DFT results

* TiO₂ (Pc, monoclinic): r2SCAN calculated energy gap 2.55 eV [experiment: TiO2 (phase not stated): band gap = 3.03 eV (0 K, direct)]